Computed values

| compound | case | method | A_iso(⁹Be) [MHz] | axial hyperfine constant (A∥ − a_iso)/2 of the ⁹Be nucleus [MHz] | quadrupole interaction constant eQV_zz/h for ⁹Be [MHz] | asymmetry of the EFG tensor | spin-up minus spin-down electron count in the atom's Voronoi cell [electrons] | integrated s spin density inside the atomic PAW sphere [electrons] |
|---|---|---|---|---|---|---|---|---|
| diamond (C) | Be_C–Be_C pair, charge 0, spin 1, about C3v symmetry, nucleus: Be with 3 C at 1.77 Å and 1 Be at 1.86 Å, part of the defect, 1.77 Å from the atom with the most spin | HSE06 | 7.96 | 1.14 | 0.41 | 0.00 | 0.143 | -0.009 |